Calculated properties

Hf2ZrNi2 in P4/mbm by DFT (r2SCAN) -> unscreened free-carrier plasma energy ħω_p 2.93 eV, minimum unscreened ħω_p over polarizations 2.39 eV, ħω of the lowest plasmon 15.43 eV, negative of the ratio of the real to the imaginary part of the permittivity at 633 nm 0.33, solar energy absorption of an opaque layer 37 %, visible light transmittance of a 10 nm film 23 %
Y2CuAu in P21/m by DFT (r2SCAN) -> PDOS(EF) of yttrium 4d orbitals per eV per atom of Y 1.03, PDOS(EF) of copper 3d orbitals per eV per atom of Cu 0.061, PDOS(EF) of gold 5d orbitals per eV per atom of Au 0.043
Ba3Pd2Zn4 in C2/m by DFT (r2SCAN) -> elastic modulus c44 10.0 GPa, elastic modulus c55 12.6 GPa, elastic modulus c66 11.3 GPa, elastic modulus c15 -2.8 GPa, elastic modulus c25 -7.8 GPa, elastic modulus c35 -2.4 GPa
ThBrF3 in Pnma by DFT (r2SCAN) -> E(VB) − E(VB−1) 0.00 eV
Er3Rh3Ga8 in Immm by DFT (r2SCAN) -> unscreened free-carrier plasma energy ħω_p 3.20 eV, minimum unscreened ħω_p over polarizations 2.39 eV, ħω of the lowest plasmon 14.44 eV, solar energy absorption of an opaque layer 44 %, visible light transmittance of a 10 nm film 24 %, width of the photon-energy range with hyperbolic dispersion 0.00 eV
Mg2NiRh in P4/mmm by DFT (r2SCAN) -> electric field gradient Vzz at Mg 0.67 ×10²¹ V/m², magnesium electric field gradient (EFG) asymmetry parameter 0.68, size of the Mg NMR quadrupolar coupling CQ 3.24 MHz, highest zero-field quadrupole resonance frequency of the Mg nuclei 0.903 MHz, electric field gradient Vzz at Ni 0.99 ×10²¹ V/m², nickel electric field gradient (EFG) asymmetry parameter 0.00
HgPu(SO4)2 in C2/m by r2SCAN+rVV10 -> minimum S–O interatomic distance 1.43 angstrom, minimum Pu–O interatomic distance 2.25 angstrom, minimum Hg–O interatomic distance 3.03 angstrom
CrRhAs2 in Pmc21 by DFT (r2SCAN) -> PDOS(EF) of chromium 3d orbitals per eV per atom of Cr 0.53, PDOS(EF) of rhodium 4d orbitals per eV per atom of Rh 0.45, PDOS(EF) of arsenic 4s orbitals per eV per atom of As 0.038, PDOS(EF) of arsenic 4p orbitals per eV per atom of As 0.20
Ti3Nb3Al2 in Pmmm by DFT (r2SCAN) -> saturation magnetic polarisation Js 0.010 T, P(EF) -7 %
(ClO2)NbF6 in Pmmn by r2SCAN+rVV10 -> E above hull 0.0 meV per atom, cohesion energy 4.07 eV/atom, ρ_calc 3.20 g/cm^3
AgCu2TaS4 in I-42m by DFT (r2SCAN) -> electron effective mass in the ab plane 0.88 m_0, me*[001] 0.32 m_0
Pd12P5 in I4/m by DFT (r2SCAN) -> 450 nm reflectance 48 %, 550 nm reflectance 50 %, 633 nm reflectance 53 %, 650 nm reflectance 53 %
Hf2Pd3In in Cmmm by DFT (r2SCAN) -> free-carrier plasma frequency 3.88 eV, vF,rms 5.00 ×10⁵ m/s, ρλ 17.3 ×10⁻¹⁶ Ω m², minimum plasma frequency 2.56 eV, max. plasma freq. 5.08 eV, electrical resistivity times electron mean free path (ρ·λ) for transport along the best axis 11.4 ×10⁻¹⁶ Ω m²
Mg10Zn3Ga3 in P-62m by DFT (r2SCAN) -> interband part of Im ε(ω) at a photon energy of 0.5 eV 179, interband part of Im ε(ω) at a photon energy of 0.75 eV 119, interband part of Im ε(ω) at a photon energy of 1 eV 67, interband part of Im ε(ω) at a photon energy of 1.25 eV 50, interband part of Im ε(ω) at a photon energy of 1.5 eV 42, interband part of Im ε(ω) at a photon energy of 2 eV 23
PbInTiI6 in P1 by r2SCAN+U+rVV10 -> conduction-band effective mass 6.80 m_0
Pd2IrTe6 in P-31m by r2SCAN+rVV10 -> computed VBM–CBM gap 0.00 eV
Ba2Zn2In in Cmmm by DFT (r2SCAN) -> unscreened free-carrier plasma energy ħω_p 3.88 eV, minimum unscreened ħω_p over polarizations 2.54 eV, ħω of the lowest plasmon 9.46 eV, negative of the ratio of the real to the imaginary part of the permittivity at 633 nm 0.60, solar energy absorption of an opaque layer 37 %, visible light transmittance of a 10 nm film 35 %
ScMg2 in P6/mmm by DFT (r2SCAN) -> 450 nm reflectance 47 %, 550 nm reflectance 65 %, 633 nm reflectance 66 %, 650 nm reflectance 66 %
RuPt6Zn in P4/mmm by DFT (r2SCAN) -> unscreened free-carrier plasma energy ħω_p 5.36 eV, minimum unscreened ħω_p over polarizations 4.74 eV, negative of the ratio of the real to the imaginary part of the permittivity at 633 nm 0.36, solar energy absorption of an opaque layer 30 %, visible light transmittance of a 10 nm film 13 %, width of the photon-energy range with hyperbolic dispersion 0.00 eV
Ca2Ir2Sn2B in C2/m by DFT (r2SCAN) -> mean atomic volume 21.4 Å3/atom
Ba(N3)Cl in P21/m by r2SCAN with spin–orbit coupling -> valence-band spin splitting 0.00 meV, valence-band linear Rashba/Dresselhaus spin-splitting coefficient 0.00 eV Å, SOC-induced conduction-band spin splitting 0.00 meV, spin-splitting parameter α of the conduction band 0.00 eV Å
Ba10MgMn6O24F2 in P1 by r2SCAN+U -> mean atomic volume 17.4 Å3/atom
Ag2BeSnS4 in I-42m by DFT (r2SCAN) -> conduction-band effective mass 0.22 m_0
CsLaPo2 in R-3m by r2SCAN+rVV10 shifted to the HSE06 gap -> computed absorption onset relative to the band gap 0.59 eV, photon energy hν at the 10 per micron onset of direct absorption 2.61 eV, α_dir(589 nm) 0.00 per μm, ideal solar cell efficiency for a 0.5 μm thick absorber with direct absorption only 8.9 %
Sc2Mn4Cu3C3 in C2/c by DFT (r2SCAN) -> minimum Mn–C interatomic distance 1.93 angstrom, minimum Sc–C interatomic distance 2.26 angstrom, distance between nearest copper atoms 2.55 angstrom
Zr2GeAs3 in P-4m2 by DFT (r2SCAN) -> per-atom electron population of the occupied Zr(4d) states 3.0, normalized first moment of the occupied Zr 4d projected density of states about EF -2.61 eV, per-atom electron population of the occupied Ge(4s) states 1.4, normalized first moment of the occupied Ge 4s projected density of states about EF -8.49 eV, per-atom electron population of the occupied Ge(4p) states 2.7, per-atom electron population of the occupied As(4s) states 1.6
SrNiIrAs2 in I-4m2 by DFT (r2SCAN) -> Ni spin moment magnitude (with SOC) 0.57 μ_B, Ir spin moment magnitude (with SOC) 0.25 μ_B, net spin moment μS from a spin-orbit calculation 0.97 μB per formula unit
BaLaPdSe3 in Cmcm by r2SCAN+rVV10 -> interband part of Im ε(ω) at a photon energy of 0.5 eV 15, interband part of Im ε(ω) at a photon energy of 0.75 eV 7.4, interband part of Im ε(ω) at a photon energy of 1 eV 1.2, interband part of Im ε(ω) at a photon energy of 1.25 eV 1.7, interband part of Im ε(ω) at a photon energy of 1.5 eV 2.0, interband part of Im ε(ω) at a photon energy of 2 eV 2.1
V4InC2P in P-6m2 by DFT (r2SCAN) -> reflection dip wavelength λ_dip 670 nm, R at the reflectance dip 49 %
Tb2FeC4 in Ibam by DFT (r2SCAN) (remark: 4f moments left out) -> fractional change in magnetic moment per fractional change in volume 3.55, bulk modulus (K) 150 GPa
ZnGaAl4 in P21/m by DFT (r2SCAN) -> elastic modulus c44 29.3 GPa, elastic modulus c55 27.2 GPa, elastic modulus c66 27.0 GPa, elastic modulus c15 -0.4 GPa, elastic modulus c25 -0.8 GPa, elastic modulus c35 -1.5 GPa
Sc6Rh5Si in Cmmm by DFT (r2SCAN) -> real part of the dielectric function at 633 nm -4.2, ε2 at 633 nm 8.4